{"formula": "bare (111) face of copper", "case": "HfI4 adsorbed on a full inhibitor layer of 3-hexyne (bound by hexyne → C6H9* + ½ H2; 2.7 per nm²), 1.48 nm² supercell", "xc": "optB88-vdW//r2SCAN+rVV10", "remark": "not checked against measurements; the inhibitors move aside, over an unknown barrier", "molecular adsorption energy, E(surface + molecule) − E(surface) − E(molecule) [eV]": -1.30}
{"formula": "bare (110) face of tungsten", "case": "reaction Hf(NMe2)4 → C8H23HfN4* + H* (by C-H scission; Hf(NMe2)4 = tetrakis(dimethylamido)hafnium) at a full inhibitor layer of acetic acid (bound by AcOH → C2H3O2* + ½ H2; 7.4 per nm²), 1.48 nm² supercell", "xc": "r2SCAN+rVV10", "remark": "not checked against measurements; the inhibitors move aside, over an unknown barrier", "E_TS relative to the separated reactants [eV]": 2.03, "reaction barrier from the adsorbed state [eV]": 2.64, "ΔE_TS = E_TS(with inhibitor) − E_TS(without inhibitor), best site on each surface [eV]": 5.65, "energy of the adsorbed products relative to the separated reactants [eV]": 0.89}
{"formula": "amorphous oxide with a metal composition of In:Ga:Zn = 1:1:4", "case": "Ga atom (neighbours O at 1.87, 1.89, 1.91 and 1.94 Å; nearest metal Zn at 3.16 Å; 1.93 Å from the defect) at an O vacancy (charge +1; the missing O was bonded to 2 Ga and 2 Zn; nearest metals Ga at 1.8 Å, Ga at 1.9 Å, Zn at 2.5 Å, Zn at 2.7 Å and Zn at 3.3 Å)", "xc": "r²SCAN", "remark": "a learned potential made the glass; it may ionize in a larger cell; this form is never the stable one in HSE06", "s-orbital spin population in the atom's PAW sphere [electrons]": 0.008, "spin-up minus spin-down p occupancy of the atom's PAW sphere [electrons]": 0.007, "l = 2 spin population in the atom's PAW augmentation sphere [electrons]": 0.004}
{"formula": "suspended 6-cation-layer-thick TiO₂ membrane cut parallel to the (112) plane of anatase (I41/amd)", "case": "surface loading of 3 HF for every 29 Å² of each face", "xc": "HSE06 on r2SCAN+rVV10 geometries", "remark": "this method missed its lab check; some molecules are loosely bound and turn easily; sensitive to the arrangement of H; the k-mesh can miss a band edge", "average bulk-referenced IP of the two surfaces [eV]": 8.97}
{"formula": "monoclinic HfO2", "sg": "P21/c", "case": "Au on Hf's site, net spin 0 μB at charge +1 and 1 μB at charge 0, in a metastable form at charge 0", "xc": "HSE", "remark": "one charge is never the lowest (negative U); such values missed their lab check", "emission linewidth at 0 K for electron capture by the +1 charge state [eV]": 0.62}
{"formula": "carbon", "sg": "Fd3̄m", "case": "H in an interstitial position (Hᵢ), charge +1, C1 but nearly C2 symmetry, local vibrational mode: the highest of 2, an asymmetric C-H-C stretch", "xc": "RPBE at r2SCAN's lattice", "remark": "rough, as the stretch pulls hard on its neighbours", "ω_harm (96-site cell, 1 k-point) [cm^-1]": 2874}
{"formula": "β-silicon nitride", "case": "Ta in an interstitial position (Taᵢ), charge +1, spin 1, about S6 symmetry, nucleus: Si with 4 N at 1.71 to 1.77 Å, 2.82 Å from the atom with the most spin, mean of 6 alike", "xc": "r2SCAN on HSE06 geometries", "site spin magnetisation (Voronoi-cell integration) [electrons]": 0.016}
{"formula": "amorphous InGaZnO4", "case": "Ga atom (neighbours O at 1.83, 1.85 and 1.90 Å; H at 1.58 Å; nearest metal Ga at 3.09 Å; 1.58 Å from the defect) at an O vacancy holding one H (charge +1; as H on metal; the missing O was bonded to 1 In and 3 Ga; nearest metals Ga at 2.0 Å, Ga at 2.3 Å, Ga at 2.4 Å, In at 2.5 Å and Ga at 3.7 Å)", "xc": "HSE06 on r2SCAN geometries", "remark": "such values missed their lab check; a learned potential made the glass; the sign means little, as η is near 1", "⁷¹Ga C_Q [MHz]": -15.0, "η_Q": 0.95}
{"formula": "reaction Al(Me-amd)* → Al* + Me-amd* on Ru(10-11)", "case": "Me-amd: N,N'-dimethylacetamidinate", "xc": "rev-vdW-DF2", "TS Al···N distance (bond cleavage) [Å]": 2.71, "transition-state imaginary-mode wavenumber with immobile slab atoms, sign dropped [cm^-1]": 70, "q_ads(TS), net Bader charge [e]": 0.76, "zero-point vibrational energy correction to the forward reaction barrier [eV]": -0.01}
{"formula": "amorphous oxide with a metal composition of In:Ga:Zn = 2:1:1", "case": "O atom (bonded to 4 In; 3.02 Å from the defect) at interstitial H (charge -1; as H on metal; nearest metals In at 1.8 Å, Ga at 2.4 Å, In at 2.6 Å, In at 3.2 Å and Zn at 3.4 Å)", "xc": "HSE06 on r2SCAN geometries", "remark": "such values missed their lab check; a learned potential made the glass; usually not the lowest form at this charge; includes a lasting rearrangement of the glass", "¹⁷O QCC (C_Q) [MHz]": -1.21}
{"formula": "silica", "sg": "P3₁21", "case": "alpha-quartz lattice, isotropic in-plane tensile strain on (112̄0), stress-free in the perpendicular direction", "xc": "r²SCAN", "remark": "past the peak, where the crystal may have given way; past the first instability in r2SCAN", "bond distance r_Si–O (bond with the largest elongation, ε_biaxial = 27%) [Å]": 1.969}
{"formula": "electron-attachment-induced fragmentation of vapor-phase C₅F₁₀O into CF₃C(O)C(CF₃)₂⁻ and neutral F", "case": "parent molecule: perfluoro(3-methyl-2-butanone)", "xc": "B2GP-PLYP-D3(BJ)//ωB97X-D3(BJ)", "remark": "not checked against measurements", "thermochemical threshold at 0 K [eV]": 0.23}